* indium (In) in I4/mmm: BEEF-vdW ab-plane ρ × λ 7.311 10⁻¹⁶ Ω m², c-axis resistivity–mean free path product 6.995 10⁻¹⁶ Ω m²